Relaxed structures from a DFT study of the ligand transfer Cl* + HBr → Br* + HCl, which hands Br to a top Ni atom (originally bonded to 5 Cl) on NiCl2(10-14)

They can include metastable forms and reference structures, such as a clean host or a free molecule. Learned potentials proposed many of the starting structures, and made any amorphous part.

A slab (BrCl48HNi24, net moment 48 μB), relaxed in r2SCAN+rVV10 with the first 18 atoms held:
74
Lattice="12.4831 0 0 -4.6805 11.5724 0 0 0 25" pbc="T T F"
Cl 9.55 1.821 6
Cl 6.689 3.749 6
Cl 3.828 5.678 6
Cl 0.968 7.607 6
Cl -1.893 9.536 6
Cl 7.73 11.464 6
Cl 4.924 1.132 6.312
Cl 2.064 3.06 6.312
Cl -0.797 4.989 6.312
Cl 8.825 6.918 6.312
Cl 5.965 8.847 6.312
Cl 3.104 10.775 6.312
Ni 7.295 1.563 6.384
Ni 4.435 3.492 6.384
Ni 1.574 5.42 6.384
Ni -1.287 7.349 6.384
Ni 8.336 9.278 6.384
Ni 5.475 11.207 6.384
Ni 4.866 1.044 8.718
Cl 7.225 1.455 8.702
Ni 2.001 2.97 8.719
Cl 4.361 3.384 8.7
Ni -0.858 4.898 8.723
Cl 1.499 5.31 8.7
Ni 8.765 6.825 8.719
Cl -1.36 7.238 8.7
Ni 5.905 8.759 8.718
Cl 8.262 9.169 8.7
Ni 3.046 10.689 8.72
Cl 5.403 11.1 8.702
Cl 2.516 0.642 8.751
Cl -0.352 2.572 8.761
Cl 9.278 4.495 8.762
Cl 6.413 6.43 8.751
Cl 3.555 8.36 8.753
Cl 0.696 10.287 8.754
Ni 2.474 0.578 11.141
Cl 4.822 0.977 11.109
Cl 1.963 2.905 11.106
Cl -0.898 4.838 11.117
Ni 6.37 6.366 11.141
Cl 8.719 6.768 11.106
Ni 3.511 8.296 11.142
Cl 5.859 8.693 11.109
Ni 0.653 10.223 11.143
Cl 3.001 10.621 11.11
Cl 0.121 0.166 11.161
Cl 9.74 2.102 11.245
Ni -0.393 2.507 11.155
Cl 6.871 4.031 11.162
Ni 9.234 4.434 11.157
Cl 4.009 5.955 11.166
Cl 1.153 7.88 11.167
Cl -1.704 9.807 11.166
Ni 0.049 0.053 13.474
Ni 6.794 3.922 13.475
Ni 3.94 5.85 13.482
Ni 1.084 7.78 13.483
Ni -1.775 9.702 13.482
Cl 2.42 0.485 13.555
Ni 9.691 2.035 13.638
Cl -0.399 2.425 13.553
Cl 9.16 4.399 13.554
Cl 6.304 6.283 13.554
Cl 3.452 8.209 13.556
Cl 0.595 10.136 13.556
Cl 7.387 1.736 13.827
Cl 5.604 11.36 13.823
Cl 4.538 3.665 13.867
Cl 1.686 5.593 13.881
Cl -1.167 7.515 13.881
Cl 8.457 9.439 13.869
Br 9.88 2.315 16.347
H 10.688 3.485 16.275

A slab (BrCl47Ni24, net moment 48 μB), relaxed in r2SCAN+rVV10 with the first 18 atoms held:
72
Lattice="12.4831 0 0 -4.6805 11.5724 0 0 0 25" pbc="T T F"
Cl 9.55 1.821 6
Cl 6.689 3.749 6
Cl 3.828 5.678 6
Cl 0.968 7.607 6
Cl -1.893 9.536 6
Cl 7.73 11.464 6
Cl 4.924 1.132 6.312
Cl 2.064 3.06 6.312
Cl -0.797 4.989 6.312
Cl 8.825 6.918 6.312
Cl 5.965 8.847 6.312
Cl 3.104 10.775 6.312
Ni 7.295 1.563 6.384
Ni 4.435 3.492 6.384
Ni 1.574 5.42 6.384
Ni -1.287 7.349 6.384
Ni 8.336 9.278 6.384
Ni 5.475 11.207 6.384
Ni 4.864 1.042 8.72
Cl 7.223 1.455 8.702
Ni 2.006 2.972 8.72
Cl 4.363 3.382 8.701
Ni -0.857 4.902 8.72
Cl 1.502 5.313 8.701
Ni 8.765 6.829 8.719
Cl -1.361 7.242 8.701
Ni 5.905 8.759 8.719
Cl 8.263 9.171 8.702
Ni 3.046 10.687 8.719
Cl 5.403 11.1 8.702
Cl 2.513 0.644 8.759
Cl -0.345 2.574 8.763
Cl 9.277 4.5 8.758
Cl 6.416 6.43 8.751
Cl 3.555 8.359 8.752
Cl 0.695 10.287 8.752
Cl 4.82 0.972 11.111
Cl 1.971 2.908 11.111
Cl -0.904 4.847 11.111
Ni 6.367 6.362 11.141
Cl 8.716 6.762 11.111
Ni 3.511 8.292 11.142
Cl 5.861 8.69 11.108
Ni 0.65 10.216 11.142
Cl 2.999 10.62 11.108
Cl 0.114 0.181 11.189
Ni 2.473 0.574 11.152
Cl 9.749 2.103 11.188
Ni -0.379 2.523 11.157
Cl 6.869 4.021 11.158
Ni 9.228 4.436 11.151
Cl 4.01 5.951 11.16
Cl 1.154 7.877 11.161
Cl -1.708 9.804 11.16
Ni 0.048 0.028 13.507
Ni 9.631 1.983 13.506
Ni 6.78 3.91 13.477
Ni 3.939 5.847 13.479
Ni 1.084 7.773 13.479
Cl 3.454 8.207 13.549
Ni -1.777 9.68 13.477
Cl 2.43 0.456 13.562
Cl 9.133 4.353 13.561
Cl 6.301 6.272 13.551
Cl 0.594 10.122 13.551
Br -0.391 2.506 13.718
Cl 5.58 11.361 13.849
Cl 7.377 1.716 13.852
Cl 4.529 3.655 13.859
Cl 1.69 5.591 13.873
Cl -1.169 7.498 13.86
Cl 8.45 9.413 13.862
